As2 Bi2 Nb3 Ta1 [Cm] by PBEsol => distance from tantalum to the closest atom in its first coordination shell 2.571 Å, longest Ta–neighbour distance in the first coordination sphere 2.896 Å
S5 Se3 Ta2 W2 [Cm] by PBE+D3(BJ) => distance from tantalum to the closest atom in its first coordination shell 2.443 Å, longest Ta–neighbour distance in the first coordination sphere 2.595 Å
tantalum titanium tin selenide TaTi2SnSe8 [P2/m] by r²SCAN+D3(BJ) => distance from tantalum to the closest atom in its first coordination shell 2.571 Å, longest Ta–neighbour distance in the first coordination sphere 2.597 Å
S4 Sb1 Ta1 [Cm] by PBE+D3(BJ) => distance from tantalum to the closest atom in its first coordination shell 2.398 Å, longest Ta–neighbour distance in the first coordination sphere 2.508 Å
Ta3VO10 [Pm], +1.5% biaxial strain in the (100) plane, other dimensions held by PBEsol (remark: doubtful) => distance from tantalum to the closest atom in its first coordination shell 1.865 Å
tantalum ruthenium sulfide TaRuS4 [P21/c] by r2SCAN => distance from tantalum to the closest atom in its first coordination shell 2.436 Å, longest Ta–neighbour distance in the first coordination sphere 2.490 Å
ordered Ta0.4Nb0.6As [C2/m] by r2SCAN => distance from tantalum to the closest atom in its first coordination shell 2.569 Å, longest Ta–neighbour distance in the first coordination sphere 2.955 Å
Ba2LaTaO6 [C2/m] by PBEsol => distance from tantalum to the closest atom in its first coordination shell 2.003 Å, longest Ta–neighbour distance in the first coordination sphere 2.004 Å
yttrium lutetium tantalum oxide YLuTa2O8 [P2] by r2SCAN => distance from tantalum to the closest atom in its first coordination shell 1.872 Å, longest Ta–neighbour distance in the first coordination sphere 2.213 Å
yttrium tantalum oxide YTaO4 [P21] by PBEsol => distance from tantalum to the closest atom in its first coordination shell 1.969 Å, longest Ta–neighbour distance in the first coordination sphere 2.147 Å
tantalum niobium vanadium oxide TaNb2VO10 [Pm] by r²SCAN+D3(BJ) => distance from tantalum to the closest atom in its first coordination shell 1.809 Å, longest Ta–neighbour distance in the first coordination sphere 2.165 Å